Task: estimate the DFT (LDA) result for Mn₃Al (I4/mmm).
Answer: net magnetization 0.28 Bohr magnetons per atom

Task: estimate the DFT-PBE result for MnZn2Te3 (Imm2) (remark: not the ground state).
Answer: net magnetization 0.83 Bohr magnetons per atom

Q: What does PBE+rVV10L give for TiTa2NbCo8 (R3m)?
A: The net magnetization is 0.10 Bohr magnetons per atom.

Task: estimate the DFT-PBEsol result for BaSrMn₂O₅ (Pmc2₁) (in the ferromagnetic phase).
Answer: net magnetization 0.89 Bohr magnetons per atom

Q: What does PBE+U give for Mn₄CrB₃O₁₀ (Cm)?
A: The net magnetization is 0.17 Bohr magnetons per atom.

Task: estimate the DFT-PBE result for Ti₆Co₃Al₇ (Pmm2) (15 GPa).
Answer: net magnetization 0.00 Bohr magnetons per atom

As measured, unstrained Fe3C (cementite, Pnma) has a saturation moment per atom of 1.2 μB (291 K, average per Fe atom at 18 C).
Task: estimate the DFT-PBEsol result for triiron carbide (Fe₃C) (Pnma) (+1.5% biaxial strain in (100), no Poisson relaxation).
Answer: net magnetization 1.36 Bohr magnetons per atom

Q: What does r2SCAN+rVV10 give for VMoS₂Te₂ (P3m1)?
A: The net magnetization is 0.15 Bohr magnetons per atom.

Q: What does DFT-r2SCAN give for Mn₂PCl (R3̄m) (remark: not the ground state)?
A: The net magnetization is 1.63 Bohr magnetons per atom.

Q: What does DFT-r2SCAN give for Cd2Re2O7 (Fd-3m)?
A: The net magnetization is 0.36 Bohr magnetons per atom.

Experimentally, BiFeO3 (perovskite) has a saturation moment per atom of 0.01 μB (in a saturating field, 5 K, weak ferromagnetism of canted antiferromagnet, epitaxial film, SQUID magnetometry).
Q: What does revPBE give for BiFeO3 (Pm-3m)?
A: The net magnetization is 0.58 Bohr magnetons per atom.

Task: estimate the WC result for VZr₂N₃ (I4/mmm) (in the HfZr₂N₃ lattice).
Answer: net magnetization 0.29 Bohr magnetons per atom

Task: estimate the vdW-DF2 result for FeCo₂Ni₄Ag (Pmm2).
Answer: net magnetization 1.01 Bohr magnetons per atom

Task: estimate the mBJ result for NaFeSe₂ (C222₁).
Answer: net magnetization 0.00 Bohr magnetons per atom

Q: What does DFT-r2SCAN give for Sr₂FeBiO₆ (I4/mmm)?
A: The net magnetization is 0.00 Bohr magnetons per atom.

Q: What does DFT (LDA) give for Bi₂RuFeO₆ (R3) (-1.5% uniaxial strain parallel to [0001])?
A: The net magnetization is 0.39 Bohr magnetons per atom.